Simulation summary

Li5SbTe [I41md] was studied in r2SCAN+rVV10, where its density equals 3.41 g/cm³, its energy above competing phases equals 22 meV/atom and its cohesive energy equals 2.81 eV/atom.
Within DFT (r2SCAN), FeV₂S₄ [C2/m, monoclinic] is found to have a formation energy of -1.04 eV per atom.
Co5Al6 [Immm] was studied in DFT (r2SCAN), where its density equals 5.65 g/cm³, its energy above competing phases equals 47 meV/atom, its cohesive energy equals 4.57 eV/atom and its states at Fermi level equals 0.31 per eV per atom.
Cr3Si-type V₃Ni was studied in DFT (r2SCAN), where its volume equals 12.5 Å³ per atom.
Within r2SCAN+DMFT at 600 K with a fixed double counting, paramagnetic, TiCrIr₂ [I4/mmm, tetragonal] (double counting: fixed, bands: r2scan, kelvin: 600) is found to have a paramagnet's gap by DMFT of 0.0 eV.
Within r2SCAN+rVV10, NiB [Cmcm, orthorhombic] is found to have a theoretical band gap of 0.00 eV. When NiB (Cmcm) is measured, the band gap is 0 eV (metallic, no gap).
Within DFT (r2SCAN), MnScInAlO₆ [P31m, trigonal] is found to have a density of 5.16 g/cm³ and a cohesive energy of 5.79 eV/atom.
YNiSi [P-6m2] was studied in DFT-PBEsol, where its net magnetic moment equals 0.00 μB per atom.
A (1 1 1) slab of Hg₂SiSF₆ [Fd3̄m, cubic] was studied in DFT (r2SCAN) (remark: perhaps lowered by a distortion), where its surface energy equals 0.14 J/m².
Pd₃Sc₂S₆ [C2/m, monoclinic] was studied in rev-vdW-DF2, where its net magnetic moment equals 0.00 μB per atom.
Within DFT (r2SCAN), MoMn5C2 [Cmmm] is found to have a density of 7.03 g/cm³, an energy above competing phases of 158 meV/atom, a cohesive energy of 4.56 eV/atom and a states at Fermi level of 0.37 per eV per atom.
Within hybrid DFT (HSE06), AgCu₂AsS₄ [I4̄2m, tetragonal] is found to have a volume of 19.8 Å³ per atom.
CaPdZn [Pnma, orthorhombic] was studied in DFT (r2SCAN), where its net magnetic moment equals 0.00 μB per atom.
Within DFT (r2SCAN), Ta₂CuB₂ [C2/m, monoclinic] is found to have a density of 13.15 g/cm³, an energy above competing phases of 21 meV/atom, a cohesive energy of 7.12 eV/atom and a states at Fermi level of 0.21 per eV per atom.
Within r2SCAN+DMFT at 600 K with a fixed double counting, paramagnetic, Li₃Co₄Ni₃Ga₈ [Cmmm, orthorhombic] (double counting: fixed, bands: r2scan, kelvin: 600) is found to have a paramagnet's gap by DMFT of 0.0 eV, a paramagnet's largest lasting local moment along one axis by DMFT of 0.67 μB and a largest instantaneous local moment along one axis by DMFT of 1.52 μB.
YCuS₂ [Pnma, orthorhombic] was studied in DFT (r2SCAN), where its bulk modulus equals 77 GPa.